BO4Sb in I-4, neutral vacant B site (Va_B), 24-atom simulation cell | r2SCAN | avg. 1NN radial relaxation around the defect (+ outward, − inward): 0.269 Å | largest atomic shift in the host crystal: 0.710 Å
Hf2SnGeO8 in Cmmm, neutral Ge-on-Hf antisite, 24-atom cell | r2SCAN | avg. 1NN radial relaxation around the defect (+ outward, − inward): -0.108 Å | largest atomic shift in the host crystal: 0.146 Å
MnTe2Zn in P-4m2, neutral Mn-on-Zn antisite (Mn_Zn), 32-atom simulation cell | PBEsol | avg. 1NN radial relaxation around the defect (+ outward, − inward): 0.032 Å | largest atomic shift in the host crystal: 0.036 Å
rock-salt tin monotelluride, neutral vacant Te site (Va_Te), 32-atom simulation cell | LDA | avg. 1NN radial relaxation around the defect (+ outward, − inward): -0.160 Å | largest atomic shift in the host crystal: 0.554 Å
AlGaSb2 in Pm, neutral vacant Ga site (Va_Ga) (site 2 of 3), 24-atom simulation cell | r2SCAN | avg. 1NN radial relaxation around the defect (+ outward, − inward): -0.180 Å | largest atomic shift in the host crystal: 0.246 Å
LaPd5 in P6/mmm, neutral vacant Pd site (Va_Pd) (6-fold site), 36-atom simulation cell | PBEsol | avg. 1NN radial relaxation around the defect (+ outward, − inward): -0.074 Å | largest atomic shift in the host crystal: 0.170 Å
CsW3O9 in P6/mmm, neutral W vacancy, 26-atom cell | PBEsol | avg. 1NN radial relaxation around the defect (+ outward, − inward): 0.394 Å | largest atomic shift in the host crystal: 0.756 Å
AlGaInP3 in Imm2, neutral In-on-Ga antisite (In_Ga), 30-atom simulation cell | PBE | avg. 1NN radial relaxation around the defect (+ outward, − inward): 0.143 Å | largest atomic shift in the host crystal: 0.149 Å
Cu2O4Pd in C2/c, neutral vacant Cu site (Va_Cu) (site 1 of 2), 28-atom simulation cell | PBEsol | avg. 1NN radial relaxation around the defect (+ outward, − inward): 0.142 Å | largest atomic shift in the host crystal: 0.189 Å
Al3Mg in Cmmm, neutral vacant Mg site (Va_Mg), 32-atom simulation cell | PBEsol | avg. 1NN radial relaxation around the defect (+ outward, − inward): -0.067 Å | largest atomic shift in the host crystal: 0.120 Å
Ge3O8Zr in Pmmm, neutral vacant Ge site (Va_Ge) (site 3 of 3), 36-atom simulation cell | PBEsol | avg. 1NN radial relaxation around the defect (+ outward, − inward): 0.181 Å | largest atomic shift in the host crystal: 0.641 Å
SbScSe2Te in R3m, neutral Te-on-Se antisite (Te_Se) (next to 6 Sb), 30-atom simulation cell | PBE+D3(BJ) | avg. 1NN radial relaxation around the defect (+ outward, − inward): 0.086 Å | largest atomic shift in the host crystal: 0.090 Å
TaNb2N3 in P-6m2, neutral Nb-on-Ta antisite, 24-atom cell | r2SCAN | avg. 1NN radial relaxation around the defect (+ outward, − inward): 0.013 Å | largest atomic shift in the host crystal: 0.014 Å
ZnS (zinc(II) sulfide) in Cm, neutral vacant S site (Va_S) (site 4 of 7), 42-atom simulation cell | PBEsol | avg. 1NN radial relaxation around the defect (+ outward, − inward): -0.311 Å | largest atomic shift in the host crystal: 0.585 Å
LiGaSe2 (lithium selenogallate) in R3m, neutral vacant Li site (Va_Li), 28-atom simulation cell | PBE | avg. 1NN radial relaxation around the defect (+ outward, − inward): -0.208 Å | largest atomic shift in the host crystal: 0.283 Å
Pt3NiAl4 in R3, neutral Ni vacancy, 32-atom cell | PBEsol | avg. 1NN radial relaxation around the defect (+ outward, − inward): -0.007 Å | largest atomic shift in the host crystal: 0.056 Å
As2Cu4P2Ti in P4/mmm, neutral As-on-Ti antisite (As_Ti), 36-atom simulation cell | PBE | avg. 1NN radial relaxation around the defect (+ outward, − inward): 0.058 Å | largest atomic shift in the host crystal: 0.094 Å
GaAs in I-4m2, neutral Ga vacancy, under -2% of biaxial strain in the (001) plane, 32-atom cell | PBE | avg. 1NN radial relaxation around the defect (+ outward, − inward): -0.287 Å | largest atomic shift in the host crystal: 0.305 Å
Ge2SSe in Cm, neutral S-on-Se antisite (S_Se), 36-atom simulation cell | PBEsol | avg. 1NN radial relaxation around the defect (+ outward, − inward): -0.046 Å | largest atomic shift in the host crystal: 0.098 Å
MoN in P63/mmc, neutral N vacancy, 32-atom cell | PBE | avg. 1NN radial relaxation around the defect (+ outward, − inward): -0.002 Å | largest atomic shift in the host crystal: 0.063 Å
CdPbSeTe in R3m, neutral Te-on-Se antisite (Te_Se), biaxial ε∥ = -0.5% on (0001), 28 atoms/cell | PBE | avg. 1NN radial relaxation around the defect (+ outward, − inward): 0.101 Å | largest atomic shift in the host crystal: 0.116 Å
GeO4Sn in Cmmm, neutral vacant O site (Va_O) (next to 2 Ge and 1 Sn), 24-atom simulation cell | PBEsol | avg. 1NN radial relaxation around the defect (+ outward, − inward): -0.172 Å | largest atomic shift in the host crystal: 0.761 Å
SrTiNi2Sb2 in R3m, neutral Ni-on-Sb antisite (4-fold site), 24-atom cell | PBEsol | avg. 1NN radial relaxation around the defect (+ outward, − inward): -0.152 Å | largest atomic shift in the host crystal: 0.173 Å
HfPtSi in F-43m, neutral vacant Pt site (Va_Pt), 24-atom simulation cell | PBE | avg. 1NN radial relaxation around the defect (+ outward, − inward): -0.124 Å | largest atomic shift in the host crystal: 0.276 Å
ZrTe2 (zirconium ditelluride) in P-3m1, neutral vacant Te site (Va_Te), 27-atom simulation cell | PBE+D3(BJ) | avg. 1NN radial relaxation around the defect (+ outward, − inward): 0.263 Å | largest atomic shift in the host crystal: 0.267 Å
Al3As5Ga3Sb in P1, neutral Sb-on-Al antisite (Sb_Al) (site 2 of 3), 24-atom simulation cell | r2SCAN | avg. 1NN radial relaxation around the defect (+ outward, − inward): 0.255 Å | largest atomic shift in the host crystal: 0.946 Å
Na2O11Sb4 in R-3c, neutral vacant Na site (Va_Na), 34-atom simulation cell | r2SCAN | avg. 1NN radial relaxation around the defect (+ outward, − inward): 0.051 Å | largest atomic shift in the host crystal: 0.070 Å
InN3Ti2 in P-3m1, neutral vacant N site (Va_N) (next to 6 Ti), 24-atom simulation cell | PBEsol | avg. 1NN radial relaxation around the defect (+ outward, − inward): 0.081 Å | largest atomic shift in the host crystal: 0.082 Å
cubic zinc(II) selenide, neutral Zn-on-Se antisite (Zn_Se), 32-atom simulation cell | PBEsol | avg. 1NN radial relaxation around the defect (+ outward, − inward): 0.041 Å | largest atomic shift in the host crystal: 0.041 Å
AlInPSb in P3m1, neutral Sb-on-Al antisite (Sb_Al), 36-atom simulation cell | PBEsol | avg. 1NN radial relaxation around the defect (+ outward, − inward): 0.251 Å | largest atomic shift in the host crystal: 0.255 Å
N3Nb2V in P-6m2, neutral vacant vanadium site (Va_V), 24-atom simulation cell | PBE | avg. 1NN radial relaxation around the defect (+ outward, − inward): 0.113 Å | largest atomic shift in the host crystal: 0.115 Å
wurtzite silicon carbide, neutral vacant Si site (Va_Si), biaxial ε∥ = +1.5% on (0001), 36 atoms/cell | PBE | avg. 1NN radial relaxation around the defect (+ outward, − inward): 0.212 Å | largest atomic shift in the host crystal: 0.232 Å